Simulation summary

r²SCAN run on hexagonal Ga3RhRu2Sc3 (space group P-62m, no. 189) finished: average volume of scandium atoms by Bader partitioning = 10.6 Å³, average volume of ruthenium atoms by Bader partitioning = 23.5 Å³, average volume of rhodium atoms by Bader partitioning = 20.5 Å³, average volume of gallium atoms by Bader partitioning = 16.5 Å³